Simulation summary

We ran r²SCAN on S at the Σ13 (510)[001] symmetric tilt grain boundary in bcc Mo (energetically preferred interstitial position, 0.76 nm² of boundary area per solute atom) (remark: this method missed its lab check) and found that its segregation energy from a substitutional site in bulk Mo (negative if bound) is -2.97 eV.